Simulation summary

(20-1) ordered Hg0.2Zn0.8Se surface (P21)
functional: r²SCAN+rVV10
surface energy: 0.45 J/m²

(101) CrRhPt2 surface (P4/mmm)
functional: DFT-r2SCAN
surface energy: 2.38 J/m²

CuV3O8 (P-1)
functional: DFT-r2SCAN
formation energy: -2.23 eV per atom

GaC3N5 (P1)
functional: r²SCAN+rVV10
density: 2.37 g/cm³
energy above competing phases: 90 meV/atom
cohesive energy: 5.66 eV/atom
states at Fermi level: 0.04 per eV per atom

Cu3NiO5 (P-1)
functional: DFT-HSE06
volume: 10.5 Å³ per atom

Fe20TiO32 (R32)
functional: r²SCAN+U
formation energy: -1.75 eV per atom

La2Ge3N4 (P-421m)
functional: DFT-r2SCAN
calculated least direct gap: 1.81 eV

In2Mo2O9 (P21/m)
functional: PET-MAD, harmonic, on a structure that the potential relaxed and DFT didn't
lowest optical phonon at Γ (negative if imaginary) by a learned potential: 36 cm⁻¹
highest phonon at Γ without the LO shift by a learned potential: 969 cm⁻¹
lowest phonon among the waves that double the cell (negative if imaginary) by a learned potential: 20 cm⁻¹
most imaginary phonon (negative, or 0 if there is none) by a learned potential: 0 cm⁻¹
top of the phonon spectrum by a learned potential: 987 cm⁻¹
mean phonon frequency by a learned potential: 370 cm⁻¹

VNiSb (Pnma)
functional: DFT-r2SCAN
density: 8.08 g/cm³
energy above competing phases: 68 meV/atom
cohesive energy: 4.15 eV/atom
states at Fermi level: 0.39 per eV per atom

Fe2GeO5 (I41/amd)
functional: a study of an altermagnet's splitting in HSE06 (with r²SCAN+U's k-mesh correction)
remark: from a coarse k-mesh
mean altermagnetic splitting in HSE06: 0.094 eV

A-site-ordered perovskite SmCu3Fe4O12
functional: r²SCAN+U
formation energy: -1.62 eV per atom

GaTiO3 (Pbam)
functional: r²SCAN+U
density: 5.11 g/cm³
energy above competing phases: 57 meV/atom

ordered Mg0.6Cd0.4O (P21/m)
functional: DFT-r2SCAN
calculated band gap: 0.13 eV

hexagonal MnNiGa (P63/mmc), (11-24) surface
functional: DFT-r2SCAN
surface energy: 1.64 J/m²

copper antimony diselenide (P3m1)
functional: DFT-HSE06
calculated least direct gap: 0.64 eV

BiTi2O6 (C2/c)
functional: r²SCAN+rVV10
net magnetic moment: 0.00 μB per atom